When the etch step (*Ge)GeBr3 + HBr(g) → *GeH + GeBr4(g) (HBr breaking the last Ge-Ge back bond; once the site has reacted with 2 HBr) on bromine-passivated Ge(100)-2×1 surface with one bromine atom on each dimer atom (1.28 nm² surface cell) is calculated with r²SCAN+rVV10 (remark: includes the strain of a crowded layer; the saddle covers only a later part of the step), the Ge-Br distance at the transition state (a bond that the reaction forms) is 3.14 Å, the Ge-H distance at the transition state (a bond that the reaction forms) is 1.74 Å, the bromine–hydrogen separation in the transition state for the bond that breaks is 1.75 Å and the scissile Ge–Ge bond length in the transition-state geometry is 5.56 Å.